[r²SCAN] HfTa5Mo4 in P4/mmm, (110) surface, 6.8 Å film: workfunction = 4.67 eV
[HSE] orthorhombic Y2GaTe in No. 63, (001)-oriented surface, 8.2 Å thick film: workfunction = 3.23 eV
[r²SCAN] hexagonal Ca3NiAl3Si2 in No. 189, (10-10)-oriented surface, 11.8 Å thick film: workfunction = 3.00 eV
[GGA-PBEsol] ScFe4As2 in P42/mnm, (001) surface, 9.3 Å film: workfunction = 4.41 eV
[GGA-PBEsol] orthorhombic Zr3Ni in No. 63, (110)-oriented surface, 12.3 Å thick film: workfunction = 3.50 eV
[optB88-vdW] tetragonal GaSn2Sb in No. 122, (110)-oriented surface, 6.7 Å thick film: workfunction = 4.44 eV
[v2-sregTM] monoclinic CuP4 in No. 14, (010)-oriented surface, 9.7 Å thick film: workfunction = 5.07 eV
[mBEEF] orthorhombic cobalt phosphosulfide in No. 31, (010)-oriented surface, 8.7 Å thick film (remark: doubtful): workfunction = 5.39 eV
[r2SCAN+D3(BJ)+SOC] monoclinic Mg5Pt2 in No. 15, (001)-oriented surface, 11.2 Å thick film: workfunction = 3.87 eV
[LDA] cubic Pd2AgSn in No. 225, (110)-oriented surface, 4.5 Å thick film: workfunction = 4.81 eV
[r2SCAN-L] orthorhombic Nb3MoRu2 in No. 65, (100)-oriented surface, 8.9 Å thick film: workfunction = 4.42 eV
[HSE] orthorhombic LuAu3 in No. 59, (100)-oriented surface, 9.8 Å thick film: workfunction = 4.24 eV